DFT results

compound & system & theory & remark & result \\
\hline
reaction Ru(MeCp)2* → Ru(MeCp)* + (MeCp)* on Ru(0001) precovered with 7.5 O per nm² & slab area 1.59 × 10⁻¹⁴ cm² per cell & harmonic transition-state theory on r²SCAN+rVV10//rev-vdW-DF2 & the same calculation in rev-vdW-DF2 missed its lab check on clean surfaces' barriers; DFT didn't follow the whole path; may be too fast, as any rise to the separated fragments isn't counted & log₁₀ of the forward rate constant k$_{f}$ (s⁻¹) at 200 °C -7.7; log₁₀ of the forward rate constant k$_{f}$ (s⁻¹) at 300 °C -4.0; log₁₀ of the forward rate constant k$_{f}$ (s⁻¹) at 400 °C -1.5; log10 of the reactive sticking coefficient at 300 °C, neglecting site blocking by the layer -7.2 \\
the reaction Rh(MeCp)(chd)* → Rh(MeCp)* + chd* on Rh(111) precovered with 7.6 O per nm² & 1.57 nm² cell, chd: 1,3-cyclohexadiene & harmonic transition-state theory on rev-vdW-DF2 & this method missed its lab check on clean surfaces' barriers; includes a transfer of charge that depends on the cell, and is probably overstated; the layer has a lower arrangement that the search missed; the search may have missed a lower arrangement of the layer; DFT didn't follow the whole path; may be too fast, as any rise to the separated fragments isn't counted & log₁₀ of the forward rate constant k$_{f}$ (s⁻¹) at 200 °C 3.8; log₁₀ of the forward rate constant k$_{f}$ (s⁻¹) at 300 °C 5.2; log₁₀ of the forward rate constant k$_{f}$ (s⁻¹) at 400 °C 6.1 \\
MoCl$_{5}$* → MoCl$_{4}$* + Cl* on Mo(321) already carrying 7.2 × 10¹⁴ CO/cm² & slab area 1.11 × 10⁻¹⁴ cm² per cell & harmonic transition-state theory on optB88-vdW//rev-vdW-DF2 & the same calculation in rev-vdW-DF2 missed its lab check on clean surfaces' barriers; the layer rearranges into a higher form than its reference, and a lower one may exist; it may split as it lands; may be too fast, as any rise to the separated fragments isn't counted & log₁₀ of the forward rate constant k$_{f}$ (s⁻¹) at 200 °C 11.0; log₁₀ of the forward rate constant k$_{f}$ (s⁻¹) at 300 °C 11.3; log₁₀ of the forward rate constant k$_{f}$ (s⁻¹) at 400 °C 11.5 \\
Ni(CH$_{2}$CHCH$_{2}$)$_{2}$* ⟶ Ni(CH$_{2}$CHCH$_{2}$)* + CH$_{2}$CHCH$_{2}$* on Al/Ni-terminated NiAl(110) with a CH$_{3}$CH(CH$_{2}$)CH$_{3}$ areal density of 2.1 per nm² & slab area 0.94 × 10⁻¹⁴ cm² per cell & harmonic transition-state theory on optB88-vdW//rev-vdW-DF2 & the same calculation in rev-vdW-DF2 missed its lab check on clean surfaces' barriers; may be too fast, as any rise to the separated fragments isn't counted & log₁₀ of the forward rate constant k$_{f}$ (s⁻¹) at 200 °C 13.0; log₁₀ of the forward rate constant k$_{f}$ (s⁻¹) at 300 °C 13.1; log₁₀ of the forward rate constant k$_{f}$ (s⁻¹) at 400 °C 13.1; log10 of the reactive sticking coefficient at 300 °C, neglecting site blocking by the layer 0.0 \\
dissociation of adsorbed Ni(CH$_{2}$CHCH$_{2}$)$_{2}$ into adsorbed Ni(CH$_{2}$CHCH$_{2}$)(CH$_{2}$CHCH) and H on Ni/Si-terminated NiSi(010) (b < a < c setting) & - & harmonic transition-state theory on r²SCAN+rVV10//rev-vdW-DF2 & the same calculation in rev-vdW-DF2 missed its lab check on barriers & log₁₀ of the forward rate constant k$_{f}$ (s⁻¹) at 200 °C 2.7; log₁₀ of the forward rate constant k$_{f}$ (s⁻¹) at 300 °C 4.6; log₁₀ of the forward rate constant k$_{f}$ (s⁻¹) at 400 °C 6.0; base-10 logarithm of the per-site reverse rate constant in s⁻¹ at 300 °C and unit coverages 2.9; log10 γ at 300 °C, γ = reaction probability per gas-surface collision 0.0 \\
the reaction HCOOH* → COOH* + H* on Ir(111) precovered with 7.8 CO per nm² & 1.03 nm² cell & harmonic transition-state theory on r²SCAN+rVV10//rev-vdW-DF2 & the same calculation in rev-vdW-DF2 missed its lab check on clean surfaces' barriers; the layer rearranges into a higher form than its reference, and a lower one may exist; the saddle is mainly another motion than the bond's breaking & log₁₀ of the forward rate constant k$_{f}$ (s⁻¹) at 200 °C 4.9; log₁₀ of the forward rate constant k$_{f}$ (s⁻¹) at 300 °C 6.2; log₁₀ of the forward rate constant k$_{f}$ (s⁻¹) at 400 °C 7.1; base-10 logarithm of the per-site reverse rate constant in s⁻¹ at 300 °C and unit coverages 2.3 \\
elementary step CO* → C* + O* on HfN(100) (Hf/N-terminated) & - & harmonic transition-state theory on optB88-vdW//rev-vdW-DF2 & the same calculation in rev-vdW-DF2 missed its lab check on barriers; the barrier may be too low, as DFT didn't follow the whole path & log₁₀ of the forward rate constant k$_{f}$ (s⁻¹) at 200 °C 2.9; log₁₀ of the forward rate constant k$_{f}$ (s⁻¹) at 300 °C 4.3; log₁₀ of the forward rate constant k$_{f}$ (s⁻¹) at 400 °C 5.4; base-10 logarithm of the per-site reverse rate constant in s⁻¹ at 300 °C and unit coverages 2.7; log10 γ at 300 °C, γ = reaction probability per gas-surface collision -0.8 \\
the reaction PH2* → PH* + H* on Al/Cu-terminated θ-CuAl2(101) & - & harmonic transition-state theory on r²SCAN+rVV10//rev-vdW-DF2 & the same calculation in rev-vdW-DF2 missed its lab check on barriers & log₁₀ of the forward rate constant k$_{f}$ (s⁻¹) at 200 °C 6.9; log₁₀ of the forward rate constant k$_{f}$ (s⁻¹) at 300 °C 8.0; log₁₀ of the forward rate constant k$_{f}$ (s⁻¹) at 400 °C 8.8; base-10 logarithm of the per-site reverse rate constant in s⁻¹ at 300 °C and unit coverages 5.3 \\
reaction MoH2Cp2* + H* → MoHCp2* + H2* on Mo/Si-terminated tetragonal MoSi2(110) & - & harmonic transition-state theory on rev-vdW-DF2 & this method missed its lab check on barriers & lg(k$_{f}$/s⁻¹) at 200 °C, site-normalised, unit coverages 8.3; lg(k$_{f}$/s⁻¹) at 300 °C, site-normalised, unit coverages 9.0; lg(k$_{f}$/s⁻¹) at 400 °C, site-normalised, unit coverages 9.5; base-10 logarithm of the per-site reverse rate constant in s⁻¹ at 300 °C and unit coverages 11.1 \\
the reaction RuF* + H* → Ru* + HF* on Al/Ru-terminated RuAl(110) & - & harmonic transition-state theory on optB88-vdW//rev-vdW-DF2 & the same calculation in rev-vdW-DF2 missed its lab check on barriers; the saddle is only one stage's, and another may be higher; DFT didn't follow the whole path & lg(k$_{f}$/s⁻¹) at 200 °C, site-normalised, unit coverages -4.2; lg(k$_{f}$/s⁻¹) at 300 °C, site-normalised, unit coverages -1.2; lg(k$_{f}$/s⁻¹) at 400 °C, site-normalised, unit coverages 1.0; base-10 logarithm of the per-site reverse rate constant in s⁻¹ at 300 °C and unit coverages 11.2 \\
dissociation of adsorbed CH$_{3}$C(CH$_{2}$)NCCHN into adsorbed CH$_{3}$C(CH)NCCHN and H on the Co/Si-terminated CoSi$_{2}$(110) surface & - & harmonic transition-state theory on RPBE//rev-vdW-DF2 & - & log₁₀ of the forward rate constant k$_{f}$ (s⁻¹) at 200 °C 10.4; log₁₀ of the forward rate constant k$_{f}$ (s⁻¹) at 300 °C 10.9; log₁₀ of the forward rate constant k$_{f}$ (s⁻¹) at 400 °C 11.3; base-10 logarithm of the per-site reverse rate constant in s⁻¹ at 300 °C and unit coverages 9.7 \\
the reaction SiBr2* → SiBr* + Br* on Si-terminated Mo5Si3(110) & - & harmonic transition-state theory on r²SCAN+rVV10//rev-vdW-DF2 & the same calculation in rev-vdW-DF2 missed its lab check on barriers & log₁₀ of the forward rate constant k$_{f}$ (s⁻¹) at 200 °C 5.8; log₁₀ of the forward rate constant k$_{f}$ (s⁻¹) at 300 °C 7.0; log₁₀ of the forward rate constant k$_{f}$ (s⁻¹) at 400 °C 7.9; base-10 logarithm of the per-site reverse rate constant in s⁻¹ at 300 °C and unit coverages 2.6; log10 γ at 300 °C, γ = reaction probability per gas-surface collision 0.0 \\
the reaction ZrHI3* + H* → ZrI3* + H2* on Al-terminated D023-ZrAl3(110) & - & harmonic transition-state theory on r²SCAN+rVV10//rev-vdW-DF2 & the same calculation in rev-vdW-DF2 missed its lab check on barriers; the saddle is only one stage's, and another may be higher; a lower path, on which other bonds change too, may exist; DFT didn't follow the whole path & lg(k$_{f}$/s⁻¹) at 200 °C, site-normalised, unit coverages 1.4; lg(k$_{f}$/s⁻¹) at 300 °C, site-normalised, unit coverages 3.8; lg(k$_{f}$/s⁻¹) at 400 °C, site-normalised, unit coverages 5.5; base-10 logarithm of the per-site reverse rate constant in s⁻¹ at 300 °C and unit coverages 9.6 \\